DFT results

formula; system; theory; remark; result
gaseous Ti(SiF2I)I3; -; ωB97X-D3(BJ); -; electric dipole magnitude 1.06 D
gaseous AlCl3; name: aluminium trichloride; ωB97M-V without VV10//ωB97X-D3(BJ); -; permanent dipole moment (PDM) 0.01 D
gaseous Co(NH2NH)(CO)2; -; ωB97X-D3(BJ); -; electric dipole magnitude 3.89 D
gaseous CH3CH2NHCH3; -; ωB97X-D3(BJ); -; electric dipole magnitude 1.01 D
gaseous InMe2(OtBu); name: (tert-butoxo)dimethylindium; ωB97M-V without VV10//ωB97X-D3(BJ); -; permanent dipole moment (PDM) 1.97 D
an isolated pair of neutral Al and Ag atoms; lowest electronic state found, positive if the Ag end is positive; scalar-relativistic r²SCAN; -; "dipole moment μ at an interatomic distance of 1.1 Å -0.33 D; dipole moment μ at an interatomic distance of 1.2 Å -0.35 D; dipole moment μ at an interatomic distance of 1.3 Å -0.26 D; dipole moment μ at an interatomic distance of 1.4 Å -0.14 D; dipole moment μ at an interatomic distance of 1.5 Å -0.56 D; dipole moment μ at an interatomic distance of 1.6 Å -0.35 D"
gaseous TaCl3(OH); name: trichloro(hydroxo)tantalum; ωB97M-V without VV10//ωB97X-D3(BJ); -; permanent dipole moment (PDM) 2.80 D
gaseous FCN; name: cyanogen fluoride; ωB97M-V without VV10//ωB97X-D3(BJ); -; "permanent dipole moment (PDM) 2.28 D; orientationally averaged static electronic polarizability 2.74 Å³"
gaseous Cu(hfac); hfac: hexafluoroacetylacetonate; ωB97X-D3(BJ); -; electric dipole magnitude 3.05 D
gaseous SiMe(OMe); name: methoxo(methyl)silicon; ωB97M-V without VV10//ωB97X-D3(BJ); -; permanent dipole moment (PDM) 0.67 D
gaseous SnO2; name: tin dioxide; ωB97M-V without VV10//ωB97X-D3(BJ); -; permanent dipole moment (PDM) 0.01 D
gaseous IrH(acac)(NH2)(CO); acac: acetylacetonate; ωB97X-D3(BJ); a species has a lower, rearranged form; electric dipole magnitude 2.98 D
gaseous ZnCl2; -; PBE0-D3(BJ); -; "static dipole moment 0.00 D; E(HOMO) -9.17 eV; computed ΔE_HOMO-LUMO 7.49 eV; ZPVE 6.6 kJ/mol; standard absolute entropy, 298 K 274 J/(mol K)"
gaseous SiFClI2; name: chlorofluorodiiodosilane; ωB97M-V without VV10//ωB97X-D3(BJ); -; permanent dipole moment (PDM) 0.91 D
neutral He atom interacting with a neutral Zr atom in vacuum; lowest electronic state found, positive if the Zr end is positive; scalar-relativistic r²SCAN; -; "dipole moment μ at an interatomic distance of 1.3 Å 0.65 D; dipole moment μ at an interatomic distance of 1.4 Å 0.36 D; dipole moment μ at an interatomic distance of 1.5 Å 0.10 D; dipole moment μ at an interatomic distance of 1.6 Å -0.14 D; dipole moment μ at an interatomic distance of 1.8 Å -0.50 D; dipole moment μ at an interatomic distance of 2 Å -0.68 D"
gaseous ReO3Cl; name: chlorotrioxorhenium; ωB97M-V without VV10//ωB97X-D3(BJ); -; permanent dipole moment (PDM) 1.71 D
gaseous Sc(vinyl)Cl2; -; PBE0-D3(BJ); -; "dipole moment of the molecule, μ 3.32 D; orbital energy of the HOMO -8.19 eV; computed E_gap (HOMO-LUMO) 5.81 eV; E_ZPE 111.9 kJ/mol; S⦵(298 K) 371 J/(mol K); calculated harmonic wavenumber of the strongest IR absorption band 470 cm-1"
gaseous Mo(C9H14Si)(CO)3 (C9H14Si has SMILES C[Si](C)(C)c1ccccc1); from the crystal with space group P-1, 2 formula units per primitive cell; rev-vdW-DF2; -; "magnitude of the molecular dipole 6.33 D; mean bond length ⟨d(Mo–C)⟩ 2.232 Å"
gaseous Hf(OSi(NH2)3)I3; -; ωB97X-D3(BJ); -; electric dipole magnitude 6.74 D
gaseous GeH2F; name: fluorogermyl radical; ωB97M-V without VV10//ωB97X-D3(BJ); -; permanent dipole moment (PDM) 2.16 D
gaseous CoCl2(NH2Me); -; PBE0-D3(BJ); -; "dipole moment of the molecule, μ 5.99 D; orbital energy of the HOMO -7.56 eV; computed E_gap (HOMO-LUMO) 5.01 eV; E_ZPE 183.6 kJ/mol; S⦵(298 K) 402 J/(mol K); calculated harmonic wavenumber of the strongest IR absorption band 443 cm-1"
gaseous SiMe2(OSiMe3)2; name: octamethyltrisiloxane; ωB97M-V without VV10//ωB97X-D3(BJ); -; "permanent dipole moment (PDM) 0.19 D; orientationally averaged static electronic polarizability 25.9 Å³"
gaseous WCl5(C2H4); -; PBE0-D3(BJ); -; "dipole moment of the molecule, μ 3.42 D; orbital energy of the HOMO -6.98 eV; computed E_gap (HOMO-LUMO) 2.58 eV; E_ZPE 160.7 kJ/mol; S⦵(298 K) 467 J/(mol K); calculated harmonic wavenumber of the strongest IR absorption band 376 cm-1"
gaseous Al(C2H4)(C2H5)2; -; ωB97X-D3(BJ); -; electric dipole magnitude 0.46 D
neutral Na atom interacting with a neutral Se atom in vacuum; lowest electronic state found, positive if the Se end is positive; scalar-relativistic r²SCAN; -; "dipole moment μ at an interatomic distance of 1.1 Å -1.85 D; dipole moment μ at an interatomic distance of 1.2 Å -2.35 D; dipole moment μ at an interatomic distance of 1.3 Å -3.12 D; dipole moment μ at an interatomic distance of 1.4 Å -4.07 D; dipole moment μ at an interatomic distance of 1.5 Å -4.95 D; dipole moment μ at an interatomic distance of 1.6 Å -5.54 D"
gaseous Al(C11H22N3Si2)(Me)2 (C11H22N3Si2 has SMILES C[Si](C)(C)[N-]c1cccc(N[Si](C)(C)C)n1); from the crystal with space group P21/c, 4 formula units per primitive cell; rev-vdW-DF2; -; "magnitude of the molecular dipole 3.57 D; mean bond length ⟨d(Al–N)⟩ 1.957 Å; mean bond length ⟨d(Al–C)⟩ 1.971 Å"
gaseous Rh(allyl)(CO)3; -; PBE0-D3(BJ); -; "dipole moment of the molecule, μ 2.09 D; orbital energy of the HOMO -6.55 eV; computed E_gap (HOMO-LUMO) 5.56 eV; E_ZPE 250.1 kJ/mol; S⦵(298 K) 443 J/(mol K); calculated harmonic wavenumber of the strongest IR absorption band 2119 cm-1"
gaseous SnMe3(nPr); -; PBE0-D3(BJ); -; "dipole moment of the molecule, μ 0.27 D; orbital energy of the HOMO -7.17 eV; computed E_gap (HOMO-LUMO) 6.85 eV; E_ZPE 528.1 kJ/mol; S⦵(298 K) 476 J/(mol K); calculated harmonic wavenumber of the strongest IR absorption band 777 cm-1"
an isolated pair of neutral C and Ca atoms; lowest electronic state found, positive if the Ca end is positive; scalar-relativistic r²SCAN; -; "dipole moment μ at an interatomic distance of 0.1 Å 2.26 D; dipole moment μ at an interatomic distance of 0.125 Å 1.95 D; dipole moment μ at an interatomic distance of 0.15 Å 2.84 D; dipole moment μ at an interatomic distance of 0.2 Å 3.10 D; dipole moment μ at an interatomic distance of 0.25 Å 2.75 D; dipole moment μ at an interatomic distance of 0.3 Å 2.38 D"
gaseous MoCl2(NCMe); name: (acetonitrile)dichloromolybdenum; ωB97M-V without VV10//ωB97X-D3(BJ); -; permanent dipole moment (PDM) 3.01 D
gaseous Rh(CO)(PMe3); name: carbonyl(trimethylphosphine)rhodium; ωB97M-V without VV10//ωB97X-D3(BJ); -; permanent dipole moment (PDM) 4.96 D
gaseous SiHCl2OCH3; -; ωB97X-D3(BJ); -; electric dipole magnitude 1.41 D